{"compound": "thermal ALD of Ru on Ru(10-11) from Ru(trimethylenemethane)(CO)3, followed by NH3", "system": "doses: 10 Pa for 2 s then 100 Pa for 10 s, with 5 s purges, tmm: trimethylenemethane", "method": "a mean-field microkinetic model on RPBE//rev-vdW-DF2 (worse than guessing on published processes)", "remark": "this model missed its lab check; the model has no sink for the precursor's carbon, so any that stays limits growth; no growth of Ru, with solid C favoured; that may be false, as this functional puts deposition too far uphill", "net Ru atom uptake per ALD cycle at 100 °C [atoms/nm²]": 0.00, "net Ru atom uptake per ALD cycle at 200 °C [atoms/nm²]": 0.00, "net Ru atom uptake per ALD cycle at 300 °C [atoms/nm²]": 0.00}